{"formula": "LiScB4H16", "sg": "Ccc2", "xc": "r²SCAN+SOC", "VB spin splitting [meV]": 0.00, "conduction-band spin splitting Δc [meV]": 2}